Simulation summary

CrMoF6 (space group R-3), V substituting for Mo, 1 in 4
functional: r²SCAN+rVV10
net spin moment of the cell: 23 μB
largest spin moment on one atom: 2.616 μB

ordered NbW₀.₅Mo₀.₅Se₄ (space group P3m1, trigonal), V_Se× (site 7 of 8), periodic cell with 36 atoms
functional: rev-vdW-DF2
density of states within about 0.4 eV of the Fermi level: 0.377 states/eV per atom

Cu2ZnAsS4 (space group I-42m), P substituting for S, 1 in 16
functional: HSE06
remark: doubtful: the cells may differ in a second way, such as a distortion that only some of them made, so their differences needn't come from the stated change
density of states within about 0.4 eV of the Fermi level: 0.115 states/eV per atom

Pt₃In₂ intermetallic (space group P6₃/mmc, hexagonal)
functional: r2SCAN
remark: doubtful
density of states within about 0.4 eV of the Fermi level: 0.207 states/eV per atom

NiAs-type MgTe, Ge_Te, 6.25% Ge-doped
functional: vdW-DF-cx
net spin moment of the cell: 2 μB
largest spin moment on one atom: 0.856 μB

thallium indium bromide TlInBr₃ (space group R3, rhombohedral), Cd_In (site 2 of 2), 1/6 substitution
functional: r2SCAN
remark: doubtful: the moment doesn't fit the electron count, so bands are partly filled on this k-mesh
net spin moment of the cell: 0.556 μB
largest spin moment on one atom: 0.156 μB

LaHCl2 (space group R3m), sheet, 1 layer
functional: HSE06+D3
theoretical smallest direct gap: 6.090 eV

D03 GaFe₃ (space group Fm3̄m, cubic), Hg_Ga, 25% Hg-doped
functional: AM05
remark: doubtful: the average over energy may be far from the value at the Fermi level itself, and can even change the other way
density of states within about 0.4 eV of the Fermi level: 0.965 states/eV per atom
spin polarisation near the Fermi level: -36.42 %

barium platinum phosphide BaPtP₂ (space group P2/m, monoclinic), Pt_P×, periodic cell with 32 atoms
functional: optPBE-vdW
density of states within about 0.4 eV of the Fermi level: 0.211 states/eV per atom

NbW3S3Se5 (space group P3m1)
functional: r²SCAN+D3(BJ)
density of states within about 0.4 eV of the Fermi level: 0.244 states/eV per atom

lanthanum zirconium oxide La₂Zr₂O₇ (space group Fd3̄m, cubic), Si_O (next to 4 La), 1/28 substitution
functional: DD-RSH-CAM
theoretical widest gap near the Fermi level: 3.265 eV
theoretical gap between filled and empty levels: 3.021 eV

SrNi₂In₂ intermetallic (space group C2/m, monoclinic), (001) surface, 9.6 Å slab
functional: r2SCAN
theoretical band gap: 0.00 eV

iron nickel sulfide FeNi₂S₄ (space group I4₁/amd, tetragonal), V_S×, periodic cell with 28 atoms
functional: PBEsol+DMFT
largest lasting moment of a d shell in the paramagnet: 2.482 μB
largest instantaneous moment of a d shell: 2.756 μB

Nb₃Pd intermetallic, (010) slab, around 9 Å thick, {110} surface in the parent cubic setting, substitutional V on the outermost Nb sites
functional: PBEsol
work function: 4.28 eV

AlB2-type ZrB₂, Na_Zr, 5.56% Na-doped
functional: r2SCAN
density of states within about 0.4 eV of the Fermi level: 0.108 states/eV per atom

strontium sulfide SrS₂ (space group C2/c, monoclinic), (010) surface, 6.7 Å slab
functional: MACE-MPA-0 (machine-learned potential)
surface energy: 0.75 J/m²

Ti2Ag3 (space group I4/mmm)
functional: PBEsol+DMFT
largest lasting moment of a d shell in the paramagnet: 0.655 μB
largest instantaneous moment of a d shell: 1.791 μB
mass enhancement of the quasiparticles: 1.616

Sc₅RhAu₄ intermetallic (space group P4/mmm, tetragonal), (110) surface, 7.0 Å slab
functional: HSE12s
theoretical band gap: 0.00 eV

SrCaNb2O6 (space group I-42m), Mg substituting for Ca, 1 in 4
functional: r2SCAN
substitution energy: 2.38 eV

NiAgIn₂ intermetallic (space group Imm2, orthorhombic), (010) surface, 8.6 Å slab
functional: HSE06
remark: doubtful: the cells may differ in a second way, such as a distortion that only some of them made, so their differences needn't come from the stated change
work function: 3.84 eV

Mg₃Y₂ intermetallic (space group P4/mmm, tetragonal), (110) surface, 5.3 Å slab
functional: HSEsol
density of states within about 0.2 eV of the Fermi level: 0.688 states/eV per atom

Dy₃PdIn₅ intermetallic (space group P6̄2m, hexagonal)
functional: r2SCAN
density of states within about 0.4 eV of the Fermi level: 0.794 states/eV per atom
spin polarisation near the Fermi level: -58.43 %
largest spin moment on one atom: 4.753 μB

GaInSSe₂ (space group R3m, rhombohedral)
functional: vdW-DF2
formation energy: -0.58 eV per atom

Ca4Mg3 (space group R-3)
functional: MEAM (force field)
elastic constant C44: 15.01 GPa
Poisson's ratio (Hill average): 0.256
longitudinal speed of sound in a polycrystal: 5.434 km/s
transverse speed of sound in a polycrystal: 3.112 km/s
elastic Debye temperature: 324.2 K

Fe₂CoPd₃ intermetallic (space group P4/mmm, tetragonal), (110) surface, 3.7 Å slab
functional: r2SCAN
mean distance to the nearest neighbour: 2.555 Å
distance between the film's outermost nuclei: 1.924 Å
shortest distance between two atoms: 2.488 Å

CSi₃ (space group Pmmn, orthorhombic)
functional: r2SCAN
lattice constant a: 3.417 Å
lattice constant b: 7.000 Å
lattice constant c: 4.947 Å
density: 2.701 g/cm³
mean distance to the nearest neighbour: 1.929 Å
mean distance from Si to its nearest neighbour: 1.936 Å

Zr3Ti3Ge2Si (space group P31m), Sb substituting for Ge, 1 in 12
functional: r2SCAN
lattice constant a: 7.058 Å
lattice constant c: 3.772 Å
mean distance from the doped site to its 9 nearest neighbours: 2.879 Å
change in volume per atom: 0.757 %

ordered AlP₀.₂₅As₀.₇₅(112̄0) surface (space group P3m1, trigonal), 9.9 Å slab
functional: SCAN+rVV10
electron affinity: 3.82 eV

Ag₃As₂O₈ (space group P1̄, triclinic), Liᵢ×, periodic cell with 26 atoms
functional: PBEsol
density of states within about 0.4 eV of the Fermi level: 0.298 states/eV per atom

zirconium platinum silicide ZrPtSi₂ (space group Cmcm, orthorhombic)
functional: SOGGA
density of states within about 0.4 eV of the Fermi level: 0.255 states/eV per atom

Nb₃Hf₂C₂N₃(100) surface (space group C2/m, monoclinic), 13.8 Å slab
functional: optB88-vdW
density of states within about 0.2 eV of the Fermi level: 0.491 states/eV per atom

Ti₈FeCo₃In₄ intermetallic (space group P1, triclinic)
functional: HSE06
density of states within about 0.4 eV of the Fermi level: 0.566 states/eV per atom